First-principles data

Formula; Symmetry; Case; Theory; Remark; Electron affinity [eV]
ordered Cd0.75Hg0.25Cl1.25Br0.75; Cm; two-dimensional structure, 2 ML; HSE06@PBE; doubtful; 4.5
wurtzite aluminum phosphide (10-10); P63mc; 6.7 Å thick; PBE+D3; -; 3.9